DFT results

At the PBEsol level, the (100) surface of VW8 in I4/mmm (18.8 Å film) shows a calculated bandgap of 0.00 eV.
At the LDA level, a (001)-oriented YCo4Sn2Ge4 surface in I-42m (4.2 Å film) shows a calculated bandgap of 0.00 eV.